Calculated properties

crystal; symmetry; case; functional; result
Fe₂Co₄AlGe; P4/mmm; transition: Curie; r²SCAN linear response; "T_C^MFA (linear response) 2082 K; Weiss constant θ from linear-response J_ij 1725 K; spin-wave bandwidth (linear response) 1049 meV; spin-wave stiffness D from linear response 684 meV Å²"
L12 FeNi₃; -; transition: Curie; r²SCAN linear response; "T_C^MFA (linear response) 1741 K; Weiss constant θ from linear-response J_ij 1741 K; spin-wave bandwidth (linear response) 247 meV"
LuFe₂CrO₆; P1; transition: Curie; r²SCAN linear response; T_C^MFA (linear response) 1118 K
MnCoIrSi; F-43m; transition: Curie; r²SCAN linear response; "T_C^MFA (linear response) 1470 K; Weiss constant θ from linear-response J_ij 1160 K; spin-wave bandwidth (linear response) 627 meV; spin-wave stiffness D from linear response 687 meV Å²"